Computed values

Q: What does r2SCAN meta-GGA give for Rb2In2As2O [C2/m]?
A: The bulk modulus is 29 GPa.

Task: estimate the PET-OMAD-S (machine-learned potential) result for NbW6Mo5 [Immm].
Answer: shear modulus (Hill average) 102.4 GPa, Young's modulus (Hill average) 272.6 GPa, Poisson's ratio (Hill average) 0.331, longitudinal speed of sound in a polycrystal 5.236 km/s, transverse speed of sound in a polycrystal 2.631 km/s and elastic Debye temperature 351.0 K